Calculated properties

H-covered Si(001)-2×1, reaction H(g) + H* → H2(g) (abstraction by a radical) at a surface Si atom, 2.36 nm² cell | HSE06-D3(BJ)//r²SCAN+rVV10 (remark: not checked against measurements) | reaction energy (from the separated reactants to the separated products) -1.08 eV | reaction energy (from the separated reactants to the adsorbed products, before desorption) -1.13 eV | desorption energy of the gaseous product 0.05 eV
gaseous Fe(C4H6)(CO)2⁺, cation of: (butadiene)dicarbonyliron | ωB97M-V//ωB97X-D3(BJ) (remark: a ground state's spin is unsure) | ground-state spin multiplicity 2
BaNi12B6 (R-3m), r2SCAN structure | r²SCAN + SOC + Boltzmann transport with a constant mean free path (remark: the same calculation in r2SCAN missed its lab check) | apparent carrier density from the size of the mean Hall coefficient at 295 K 6.84 ×10²² cm⁻³ | Hall mobility at 295 K per nm of mean free path 0.564 cm²/(V s)
amorphous SiO2 with 4.1 OH per nm², tricarbonyl(cycloheptatriene)molybdenum adsorbed on a full inhibitor layer of bis(dimethylamino)dimethylsilane (bound by SiMe2(NMe2)2 + H* → SiC4H12N* + C2H7N; 2.1 per nm²), less one molecule per cell,, 1.45 nm² cell | HSE06-D3(BJ)//r²SCAN+rVV10 (remark: not checked against measurements; one patch of a glass that a learned potential made; the reference layer relaxed to a lower form; the slab has a lower form) | molecular adsorption energy (negative if bound) -0.86 eV
bare Ge(001)-2×1 surface, reaction In (second layer) + Ge (top layer) → In (top layer) + Ge (second layer) (direct exchange between the top two layers; the two bonded atoms swap places directly, with no adatom or vacancy to help), 2.56 nm² cell | RPBE//r²SCAN+rVV10 (remark: not checked against measurements) | reaction energy -0.55 eV | reaction energy (to the product, at the best site found) -0.63 eV
gaseous ZnEt(tBu), name: (tert-butyl)(ethyl)zinc | r²SCAN-D4//ωB97X-D3(BJ) (remark: not checked against measurements; the ion is at best metastable) | adiabatic electron affinity -0.21 eV | anion vertical detachment energy 0.43 eV
the gas-phase reaction SiMe3(OMe) + H2O → SiMe3(OH) + MeOH | transition-state theory on CCSD(T)//PBE0-D3(BJ) (remark: not checked against measurements; the barrier from the reactants' complex may be much higher) | log10 of the rate per molecule in s⁻¹ under 100 Pa of the co-reactant (200 °C) -12.3 | log10 of the rate per molecule in s⁻¹ under 100 Pa of the co-reactant (300 °C) -9.8 | log10 of the rate per molecule in s⁻¹ under 100 Pa of the co-reactant (400 °C) -8.1
bixbyite In2O3 (Ia-3, cubic), antimony-on-indium substitution (Sb_{In}), S6-symmetric In site, charge +2, no free-carrier scattering, 1e20 defects/cm³ | r²SCAN + T-matrix and Boltzmann transport (remark: this method missed its lab check on dopants that give free carriers) | mean phonon-defect scattering rate from the mass change alone (0.5 THz) 5.8e-05 ns⁻¹ | mean phonon-defect scattering rate from the mass change alone (1 THz) 0.00095 ns⁻¹ | mean phonon-defect scattering rate from the mass change alone (1.5 THz) 0.0054 ns⁻¹ | mean phonon-defect scattering rate from the mass change alone (2 THz) 0.022 ns⁻¹ | mean phonon-defect scattering rate from the mass change alone (3 THz) 0.40 ns⁻¹ | mean phonon-defect scattering rate from the mass change alone (4 THz) 0.35 ns⁻¹
underdense amorphous InGaZnO4 of density 5.53 g/cm³, O atom (bonded to 4 In; to 3 In without the defect; 2.40 Å from the defect) at an O vacancy holding one H (charge +1; as H on metal; the missing O was bonded to 2 In and 1 Zn; nearest metals In at 1.9 Å, In at 2.0 Å, In at 3.2 Å, Zn at 3.4 Å and In at 3.4 Å) | DFT (r2SCAN) (remark: such values missed their lab check; a learned potential made the glass; includes a lasting rearrangement of the glass) | quadrupole coupling C_Q of ¹⁷O -2.46 MHz | field-gradient asymmetry η 0.32
Ti2N (P42/mnm, tetragonal), diffusion of interstitial silicon | DFT (r2SCAN) | magnetic moment of Si (in the lowest state) 0.0 μB | relaxation volume (in the lowest state) 19.1 Å³ | shortest Si-Ti distance (in the lowest state) 2.27 Å
reaction Rh(acac)(CO)* → Rh(acac)* + CO* on Rh(211), acac: acetylacetonate | optB88-vdW//rev-vdW-DF2 (remark: this method puts whole depositions too far uphill) | reaction energy (each species adsorbed separately) -0.17 eV
clean (100) surface of TiN, reaction [C4H9S]* + Mo(PhEt)2 → [C4H9S]Mo(PhEt)* + PhEt (Mo(PhEt)2 = bis(ethylbenzene)molybdenum) at a full inhibitor layer of butanethiol (bound by BuSH → C4H9S* + ½ H2; 5.6 per nm²), 1.78 nm² cell | r²SCAN+rVV10 (remark: not checked against measurements; a structure isn't fully relaxed; from a constrained structure, not a true saddle; its electronic state is in doubt; the reference layer relaxed to a lower form) | transition-state energy (relative to the separated reactants) 5.43 eV